Formula, Space group, Case, Functional, Remark, Result, observed
KAu8Ga14, P-3m1, -, r2SCAN meta-GGA, -, density 9.18 g/cm³; energy above competing phases 32 meV/atom; cohesive energy 3.18 eV/atom; states at Fermi level 0.30 per eV per atom, -
Cl6K2Th, "Pbcn, #60", -, HSE06 hybrid DFT, -, theoretical least direct gap 5.33 eV, -
Al2Be2In2S7Se, "P1, #1", -, r2SCAN+rVV10, -, magnetic moment 0.00 μB per atom, -
Bi2O2Te, "Amm2, #38", -, r2SCAN meta-GGA, -, volume 22.3 Å³ per atom, -
YSc2P2S, Immm, -, DFT (PBEsol), -, density 3.96 g/cm³; states at Fermi level 0.26 per eV per atom, -
P4Th3, "I-43d, #220", carriers: electrons, "a model fitted to full electron-phonon transport (PBEsol, on bands fitted to HSE06's, with spin-orbit coupling)", -, peak power factor with electrons 22 μW/(cm K²), -
HfO4Pt, "Cmmm, #65", -, HSE06 hybrid DFT, -, theoretical band gap 2.21 eV, -
SrB2O4, P63/mcm, -, r2SCAN+rVV10, without LO-TO splitting, highest zone-center phonon 1604 cm⁻¹, -
H6MgZr2, "P-3m1, #164", spin-orbit: if heavy, r2SCAN meta-GGA, -, "phonon-limited resistivity at 300 K along the best direction 12.78 μΩ cm; ratio of the highest to the lowest resistivity by direction 8.32; phonon-limited resistivity at 77 K by Ziman's formula in r2SCAN, with any correction for spin-orbit coupling 2.14 μΩ cm; rise of the phonon-limited resistivity with temperature at 300 K in r2SCAN, with any correction for spin-orbit coupling 0.423 % per K; Drude lifetime of the electrons at 300 K in r2SCAN, with any correction for spin-orbit coupling 18.8 fs; plasma energy in r2SCAN, with any correction for spin-orbit coupling 3.79 eV", -
Y3Pd7Au2, P4/mmm, -, r2SCAN+rVV10, -, volume 17.3 Å³ per atom, -
NbP2S8, "P-4n2, #118", -, "AMSET without the carriers' screening of phonons (r2SCAN's bands fitted to HSE06's, with spin-orbit coupling)", -, mobility of holes at 900 K by AMSET 0.0 cm²/(V s); peak power factor with holes at 900 K by AMSET 0.4 μW/(cm K²); Seebeck coefficient with 10¹⁹ holes per cm³ at 900 K by AMSET 508 μV/K; peak figure of merit with holes at 900 K for an assumed lattice 0.03; mobility of holes at 900 K by AMSET along the second-best axis 0.0 cm²/(V s); rate at which polar phonons scatter holes in the pure crystal at 900 K 529.2 per ps, -
GeMoO4, "Cmmm, #65", -, r2SCAN+U, -, density 6.20 g/cm³; energy above competing phases 30 meV/atom, -
CuIr3O6Pd2, "P-3m1, #164", -, r2SCAN meta-GGA, -, formation energy -0.52 eV per atom, -
Li2Mg3Be12SiN12, P-31m, -, HSE06 hybrid DFT, -, theoretical band gap 5.17 eV, -
CoRhP, F-43m, "(110) surface, no spin", r2SCAN meta-GGA, -, surface energy 1.97 J/m², -
NTa2, "P-3m1, #164", -, r2SCAN meta-GGA, -, volume 13.3 Å³ per atom, -
CsKO3Sn2, "R-3m, #166", -, HSE06 hybrid DFT, -, theoretical least direct gap 1.49 eV, -
Na2S5SiZn2, "P2_1, #4", -, r2SCAN meta-GGA, -, density 2.79 g/cm³; energy above competing phases 46 meV/atom; cohesive energy 3.52 eV/atom, -
TmMgAgAs2, P3m1, carriers: holes, a thermal average over PBEsol's bands (fitted to HSE06's), -, holes' conductivity mass on HSE06's bands 0.354 mₑ, -
B4GeO8, "C2, #5", temperature: 300, r2SCAN meta-GGA, -, lattice thermal conductivity along c at 300 K by the Boltzmann equation in r2SCAN 31.16 W/(m K), -
2H-AlP, -, -, HSE06 hybrid DFT, -, theoretical least direct gap 3.22 eV, "AlP (zincblende, F-43m): smallest direct gap = 3.63 eV (4 K, optical)"
Se3TeW2, "P-6m2, #187", -, HSE06+D3, -, magnetic moment 0.00 μB per atom, -
CaIn2O4, "Fd-3m, #227", -, r2SCAN meta-GGA, -, formation energy -2.25 eV per atom, -
Cu3Se2TaTe2, "Cmm2, #35", -, HSE06 hybrid DFT, -, theoretical band gap 1.96 eV, -
As3Sc4Te, "Cmmm, #65", -, r2SCAN+rVV10, -, width of the hyperbolic range of photon energy 0.00 eV; chroma C* 2; lightness L* 67; redness a* 0.00; yellowness b* -2; least plasma energy over polarisations 3.48 eV, -
InLiSi(10-10) surface, "P6_3mc, #186", -, r2SCAN+rVV10, may be polar, surface energy 1.01 J/m², -
CaF2, Pnma, -, r2SCAN meta-GGA, -, theoretical band gap 8.73 eV, CaF2 (Fm-3m): band gap = 12.6 eV
Lu2ZrN3, I4/mmm, -, r2SCAN meta-GGA, -, bulk modulus 212 GPa, -
GeNd3S2, "Immm, #71", -, r2SCAN meta-GGA, -, formation energy -1.94 eV per atom, -
SbTe, "Fm-3m, #225", -, r2SCAN+rVV10, -, density 6.73 g/cm³; energy above competing phases 139 meV/atom; cohesive energy 2.62 eV/atom; states at Fermi level 0.59 per eV per atom, -
Al5H2NO10, "P-1, #2", -, r2SCAN+rVV10, -, volume 8.8 Å³ per atom, -
Rb4LiSn8TeI3Cl16, P1, -, "r2SCAN, on the structure from HSEsol", -, electronic permittivity in r2SCAN 4.05, -